DFT results

Crystal, Case, Method, Remark, "Ta 4f7/2 BE (vs. E_F, one-point calibration to experiment) [eV]"
clean cubic TaN(100) in a distorted geometry, "surface Ta atom (bonded to H and 5 N, and to Si of the adsorbate; 0.4 Å below the adsorbate-free surface's top heavy atom) beside reacted SiH3(NiPr2) (split into C6H16NSi (on N and Ta) and H (on Ta)), coverage 0.65 per nm²", PBEsol ΔSCF on r2SCAN+rVV10 geometries, "its lab check passed, but had no case like this; the thin slab distorts; the surface is metastable, as it has a lower form; the slab is probably too thin, so it may be 0.4 eV off; its calibration, in a metal, may not carry over; other products may be lower", 23.47